Calculated properties

crystal; system; method; remark; result
amorphous SiO2 with 4.1 OH per nm²; "reaction O-H* + Mo(PhEt)2 → O-Mo(PhEt)(PhEt·H)* (Mo(PhEt)2 = bis(ethylbenzene)molybdenum) at a full inhibitor layer of acetic acid (bound by AcOH + OH* → C2H3O2* + H2O; 3.4 per nm²), less one molecule per cell,, 1.45 nm² cell, gas at 10 Pa"; transition-state theory on r2SCAN+rVV10; "not checked against measurements; a structure isn't fully relaxed; an unconfirmed saddle; one patch of a glass that a learned potential made; the slab has a lower form; with estimated vibrations"; "log10 of the forward prefactor in s⁻¹ at 250 °C, with the adsorbed state as the initial state 12.7; log10 of the rate constant from the adsorbed state in s⁻¹ at 250 °C -7.2"
a-Si3N4 surface bearing 4.3 NH2 groups and 4.3 NH groups per nm²; "reaction [C2H3O2]* + Hf(NEtMe)4 → NEtMe* + [C2H3O2]Hf(NEtMe)3 (Hf(NEtMe)4 = tetrakis(ethylmethylamido)hafnium) at a full inhibitor layer of acetic acid (bound by AcOH + NH2* → C2H3O2* + NH3; 4.3 per nm²), lateral cell area 1.16 nm², under 10 Pa of gas"; transition-state theory on r2SCAN+rVV10; "not checked against measurements; crowded by its periodic images; from a constrained structure, not a true saddle; its edge-sharing tetrahedra may be unusually reactive; one patch of a glass that a learned potential made; the slab has a lower form; with estimated vibrations"; "log10 of the forward prefactor in s⁻¹ at 250 °C, with the adsorbed state as the initial state 9.9; log10 of the rate constant from the adsorbed state in s⁻¹ at 250 °C -16.0"
bare Mo(110); "reaction MoO2Cl2 → MoO2Cl* + Cl* at a full inhibitor layer of acetylacetone (enol) (bound by Hacac → C5H7O2* + ½ H2; 3.3 per nm²), less one molecule per cell,, 1.54 nm² cell, gas at 10 Pa"; transition-state theory on r2SCAN+rVV10; "not checked against measurements; from a constrained structure, not a true saddle; its electronic state is in doubt; with estimated vibrations"; "log10 of the forward prefactor in s⁻¹ at 400 °C, with the adsorbed state as the initial state 13.2; log10 of the rate constant from the adsorbed state in s⁻¹ at 400 °C 8.5"
bare W(110); reaction SiMe2(nBu)(NMe2) → SiMe2(nBu)* + NMe2* (SiMe2(nBu)(NMe2) = butyl(dimethylamino)dimethylsilane), 1.13 nm² cell, gas at 10 Pa; transition-state theory on r2SCAN+rVV10; "this method missed its lab check on sticking probabilities; a lower path may exist; crowded by its periodic images; with estimated vibrations"; "log10 of the forward prefactor in s⁻¹ at 250 °C, with the adsorbed state as the initial state 12.0; log10 of the rate constant from the adsorbed state in s⁻¹ at 250 °C 7.7"
amorphous HfO2 with 6.7 OH/nm²; "reaction [CHO2]* + HfCl4 → Cl* + [CHO2]HfCl3* at a full inhibitor layer of HCOOH (bound by HCOOH + OH* → CHO2* + H2O; 6.7 per nm²), less one molecule per cell,, lateral cell area 1.19 nm², under 10 Pa of gas"; transition-state theory on r2SCAN+rVV10; "not checked against measurements; from a constrained structure, not a true saddle; one patch of a glass that a learned potential made; with estimated vibrations"; "log10 of the forward prefactor in s⁻¹ at 250 °C, with the adsorbed state as the initial state 13.1; log10 of the rate constant from the adsorbed state in s⁻¹ at 250 °C 9.8"
TiN(111), with a full layer of O in the places of the next N, and H on one O in three, carrying the product of O-H* + MoO2Cl2 → O-MoO2Cl* + HCl; reaction MoO2Cl* + H2 → (MoO2Cl·H2)* (with its H-H bond parted), 0.93 nm² cell, gas at 10 Pa; transition-state theory on r2SCAN+rVV10; "not checked against measurements; includes a surface proton's move; other bonds change too; with estimated vibrations"; "log10 of the forward prefactor in s⁻¹ at 250 °C, with the adsorbed state as the initial state 11.3; log10 of the rate constant from the adsorbed state in s⁻¹ at 250 °C -7.0"
clean (111) surface of copper; reaction SiMe2(tBu)(NMe2) → SiMe2(tBu)* + NMe2* (SiMe2(tBu)(NMe2) = (tert-butyl)(dimethylamino)dimethylsilane), lateral cell area 0.88 nm², under 10 Pa of gas; transition-state theory on r2SCAN+rVV10; "this method missed its lab check on sticking probabilities; with estimated vibrations"; "log10 of the forward prefactor in s⁻¹ at 250 °C, with the adsorbed state as the initial state 11.7; log10 of the rate constant from the adsorbed state in s⁻¹ at 250 °C -7.6"
bare Ru(0001); "reaction [C2H2N3]H* + HfCp(NMe2)3 → [C2H2N3]Hf(C5H5)(NMe2)2* + HNMe2 (HfCp(NMe2)3 = (cyclopentadienyl)tris(dimethylamido)hafnium) at a full inhibitor layer of 1,2,4-triazole (bound by triazole → C2H3N3*; 3.8 per nm²), 1.57 nm² cell, gas at 10 Pa"; transition-state theory on r2SCAN+rVV10; "not checked against measurements; with estimated vibrations"; "log10 of the forward prefactor in s⁻¹ at 250 °C, with the adsorbed state as the initial state 8.4; log10 of the rate constant from the adsorbed state in s⁻¹ at 250 °C -6.7"
amorphous Al2O3 with 7.2 OH/nm²; reaction butanal → C4H7O* + H* (as an enolate), lateral cell area 1.11 nm², under 10 Pa of gas; transition-state theory on r2SCAN+rVV10; "this method missed its lab check on sticking probabilities; includes a surface proton's move; one patch of a glass that a learned potential made; the slab has a lower form; with estimated vibrations"; "log10 of the forward prefactor in s⁻¹ at 250 °C, with the adsorbed state as the initial state 11.7; log10 of the rate constant from the adsorbed state in s⁻¹ at 250 °C 3.1"